DFT results

Zr4As3 [I-43d] | r²SCAN+rVV10 | calculated bandgap energy: 0.00 eV
GeCl2F2 [#15] | r²SCAN+rVV10 | volume: 22.0 A^3/atom